Computed values

According to DFT-HSE06, Gd on Sr's site in Aurivillius-phase SrBi2Ta2O9 [Cmc21] (remark: a further charge may be stable; this method missed its lab check) has a highest stable charge of 1 e and a lowest stable charge of 0.00 e.

According to r2SCAN+rVV10 on rescaled rev-vdW-DF2 geometries, subsurface interstitial F under the Si-terminated TaSi2(10-12) surface (the most weakly bound atom of an adsorbed layer of 4.9 F atoms/nm² (5 per cell), with the others left on the surface, most stable site up to 2.15 Å deep) (remark: the same calculation in rev-vdW-DF2 missed its lab check on pure metals; a host atom moved far off its site) has an energy relative to F on the surface of 3.48 eV.